Simulation summary

loss of one H atom from adsorbed HCOOH to the Ir(111) surface, leaving COOH* and H*, at a CH2CHCH2 precoverage of 2.9 per nm², 1.03 nm² cell | harmonic transition-state theory on RPBE//rev-vdW-DF2 (remark: any barrier to entering the layer is left out) | log10 of the reactive sticking probability at 300 °C, assuming no blocking by the layer -16.9
reaction Ru(C6H6)(tmm)* → Ru(CH2C(CH)CH2)(C6H6)* + H* on Ru(0001) precovered with 10.1 O per nm², 1.59 nm² cell, tmm: trimethylenemethane | harmonic transition-state theory on rev-vdW-DF2 (remark: this method missed its lab check on clean surfaces' barriers; any barrier to entering the layer is left out; may be too fast, as any rise to the separated fragments isn't counted) | log10 of the reactive sticking probability at 300 °C, assuming no blocking by the layer -3.8
reaction Rh(cod)(Cp)* → Rh(cyclo[CH2CH2CHCHCH2CHCHCH])(Cp)* + H* on Rh(211) precovered with 7.3 CO per nm², 1.78 nm² cell, cod: 1,5-cyclooctadiene | harmonic transition-state theory on optB88-vdW//rev-vdW-DF2 (remark: the same calculation in rev-vdW-DF2 missed its lab check on clean surfaces' barriers; the barrier may be far too high, as the path may not begin at the reactant's lowest pose; may be too fast, as any rise to the separated fragments isn't counted) | log10 of the reactive sticking probability at 300 °C, assuming no blocking by the layer 0.0
reaction MoH2Cp2* → MoHCp2* + H* on Mo(321) precovered with 6.6 CO per nm², 1.67 nm² cell | harmonic transition-state theory on r²SCAN+rVV10//rev-vdW-DF2 (remark: the same calculation in rev-vdW-DF2 missed its lab check on clean surfaces' barriers; may be too fast, as any rise to the separated fragments isn't counted) | log10 of the reactive sticking probability at 300 °C, assuming no blocking by the layer 0.0